Crystal, Space group, Theory, Remark, Energy per atom referenced to the Fddd structure [meV per atom]
TaSn2, P6422, DFT (LDA), doubtful: it includes the strain energy of another functional's geometry, 100.0
NbSn2, #181, AM05, doubtful: it includes the strain energy of another functional's geometry, 6.210